DFT results

We ran r2SCAN+rVV10 on SrY2Te4 in Pnma and found that its average Sr Bader charge is 1.51 e, its average Y Bader charge is 1.87 e and its average Te Bader charge is -1.31 e. When ordered Sr1.5Ca0.5Sb in Immm is calculated with r2SCAN+rVV10, the CIE L* is 62, the a* value is 0.00, the b* (CIELAB color) is -13 and the CIELAB chroma is 13. When Pa2H2SeS in P-3m1 is calculated with DFT (r2SCAN), the mean interband ε″ (800–2500 nm) is 25. When Ta2V3Mo3 in Immm is calculated with DFT (r2SCAN), the shear modulus of elasticity is 53.9 GPa, the Young's modulus is 150 GPa, the Poisson's ratio σ is 0.39, the theoretical density is 10.9 g/cm³, the K is 218 GPa and the universal anisotropy index (5G_V/GR + KV/KR − 6) is 2.6. When RaAt2 in Fm-3m is calculated with hybrid DFT (HSE06), the calculated direct band gap is 3.74 eV, the calculated band-gap energy (incl. SOC) is 2.77 eV and the calculated smallest direct gap including spin–orbit coupling (SOC) is 2.77 eV. We ran DFT (r2SCAN) on MoNi2B4 in Immm and found that its heat of formation is -0.28 eV atom⁻¹. We ran DFT (r2SCAN) on VCrGaC in P-3m1 and found that its ⟨V_Bader⟩(V) is 9.4 Å^3, its ⟨V_Bader⟩(Cr) is 9.9 Å^3, its ⟨V_Bader⟩(Ga) is 17.3 Å^3 and its ⟨V_Bader⟩(C) is 10.2 Å^3. We ran DFT (r2SCAN) on Sc2SbS in Pnma and found that its Sc 3d contribution to N(EF) in states per eV per Sc atom is 0.62, its Sb 5s contribution to N(EF) in states per eV per Sb atom is 0.001, its Sb 5p contribution to N(EF) in states per eV per Sb atom is 0.053 and its S 3p contribution to N(EF) in states per eV per S atom is 0.031. We ran DFT (r2SCAN) on Y6TcO12 in R-3 and found that its 4d-projected electron count per Y site in the occupied bands is 1.2, its band center ε_4d − E_VBM of occupied Y states is -3.28 eV, its 4d-projected electron count per Tc site in the occupied bands is 4.3, its band center ε_4d − E_VBM of occupied Tc states is -5.24 eV, its 2p-projected electron count per O site in the occupied bands is 4.9 and its band center ε_2p − E_VBM of occupied O states is -2.85 eV. We ran r2SCAN+U+rVV10 shifted to the HSE06 gap on MgCr2F12 in P-1 and found that its optical absorption edge at 1 μm⁻¹ (direct transitions only) is 2.85 eV, its calculated absorption threshold measured from the band-gap energy is 0.09 eV, its optical absorption edge at 10 μm⁻¹ (direct transitions only) is 4.42 eV, its α_direct at λ = 589 nm is 0.00 per μm and its photovoltaic efficiency limit of a 0.5 μm film from direct optical transitions is 4.4 %. We ran r2SCAN + SOC on C36H30Ge2O2 in P-1 and found that its r²SCAN bandgap including SOC is 3.67 eV. We ran DFT (r2SCAN) on CoRhAl2 in P4/mmm and found that its reflectance at a wavelength of 450 nm is 48 %, its reflectance at a wavelength of 550 nm is 51 %, its reflectance at a wavelength of 633 nm is 51 % and its reflectance at a wavelength of 650 nm is 51 %.